DFT results

Formula; Space group; System; Functional; Remark; Result
o-hafnium oxide; #29; Mn interstitial migration, path: the lowest for long-range travel along one line, charge +3; r²SCAN; "depends on the cell's size; the supercell may bias an open shell's anisotropy; not checked against measurements"; "slope of the migration barrier with tensile biaxial strain in the (001) plane -107 meV/%; slope of the migration barrier with tensile strain under uniaxial stress along [100] -89 meV/%"
CuAu-I ordered InGaAs2; P-4m2; O on As's site, In and Ga in alternate (001) planes (the real alloy is mostly random), charge +1, atom: As with 2 Ga at 2.41 to 2.49 Å and 2 In at 2.64 to 2.66 Å, 4.6 Å from the defect; r2SCAN ΔSCF; "such values missed their lab check; one k-point can split like atoms by about 0.3 eV"; "core-level As 3d binding-energy shift (relative to the perfect crystal) 0.38 eV; initial-state part of the As 3d shift (relative to the perfect crystal) 0.37 eV; final-state (screening) part of the As 3d shift (relative to the perfect crystal) 0.01 eV"